{"compound": "In3Al2P2Sb3", "space_group": "R3m, No. 160", "method": "PBEsol", "lowest ω_opt(Γ) (< 0 if imaginary) [cm⁻¹]": 25.53}
{"compound": "Ga4AlPAs4", "space_group": "R3m, No. 160", "method": "MACE-MPA-0 (machine-learned potential)", "average volume per atom [Å³ per atom]": 23}
{"compound": "double perovskite Sr2AlTaO6", "space_group": "Fm-3m", "system": "+3% biaxial strain in the (110) plane, other dimensions held", "method": "PBEsol", "lowest ω_opt(Γ) (< 0 if imaginary) [cm⁻¹]": -33.99, "direction-averaged optical dielectric constant": 4.384, "n_avg (long-wavelength limit, mean over directions)": 2.094}
{"compound": "Hf4N2AsTe", "space_group": "P-6m2, No. 187", "method": "SevenNet-l3i5 (machine-learned potential)", "K_0 [GPa]": 156}
{"compound": "NiAl2", "space_group": "P21/m", "method": "PBEsol", "bulk resistivity at room temperature [μΩ·cm]": 20}
{"compound": "BeAg2TiSe4", "space_group": "I-42m, No. 121", "system": "in the unit cell of BeAg2TiS4", "method": "r²SCAN", "average nearest-neighbor distance ⟨d_NN⟩ [Å]": 2.257, "Se-site bond length averaged over the 4 nearest neighbours [Å]": 2.373}
{"compound": "Zr2Co2Ag", "space_group": "Immm, No. 71", "method": "PBEsol", "average volume per atom [Å³ per atom]": 16}
{"compound": "Pb3GeSe4", "space_group": "P4/mmm, No. 123", "method": "LDA", "remark": "doubtful: the gap is so narrow that the bands may be crossed or inverted", "calculated minimum direct band gap [eV]": 0.044}